First-principles data

Cl4F11Sc5 (#123)
functional: DFT-r2SCAN
ΔH_f: -3.75 eV atom⁻¹

B2ReTa2 (#127)
functional: DFT-PBE
ΔH_f: -0.70 eV atom⁻¹

Cl9Fe2Tl3 (#164)
functional: PBE+U
ΔH_f: -1.12 eV atom⁻¹

Co2Fe2Mn (#63)
functional: DFT-PBE
ΔH_f: 0.02 eV atom⁻¹